- corundum-type In2O3 (space group R-3c, rhombohedral), +2% biaxial strain in the (11-20) plane: PBEsol strain normal to the (11-20) plane -1.891 %
- ordered Ge0.5Si0.5C (space group R3m, rhombohedral), +0.5% biaxial strain in the (11-20) plane: PBEsol strain normal to the (11-20) plane -0.160 %
- Pd5Hg (space group P3m1), -0.5% biaxial strain in the (11-20) plane: PBE strain normal to the (11-20) plane 0.741 %
- AlGaInN3 (space group P3m1, trigonal), +1.5% biaxial strain in the (11-20) plane: PBE strain normal to the (11-20) plane -0.747 %
- NbTaZr2N4 (space group P-6m2, hexagonal), +0.75% biaxial strain in the (11-20) plane: PBE strain normal to the (11-20) plane -0.459 %
- SnTa3S6 (space group P6_3/mcm, hexagonal), -1.6% biaxial strain in the (11-20) plane: PBEsol strain normal to the (11-20) plane 0.676 %
- wurtzite MgO, +2% biaxial strain in the (11-20) plane: PBEsol strain normal to the (11-20) plane -1.908 %
- AlGaIn2O6 (space group P-6m2, hexagonal), +1.5% biaxial strain in the (11-20) plane: PBE strain normal to the (11-20) plane -1.353 %
- PtNi (space group P3m1, trigonal), +1.6% biaxial strain in the (11-20) plane: PBE strain normal to the (11-20) plane -1.153 %
- MoMnN2 (space group P-6m2, hexagonal), +1% biaxial strain in the (11-20) plane: PBEsol strain normal to the (11-20) plane -0.563 %
- InTlP2 (space group R3m, rhombohedral), -1% biaxial strain in the (11-20) plane: PBE strain normal to the (11-20) plane 0.680 %
- wurtzite ZnS (space group P63mc), -2.4% biaxial strain in the (11-20) plane: PBE strain normal to the (11-20) plane 2.099 %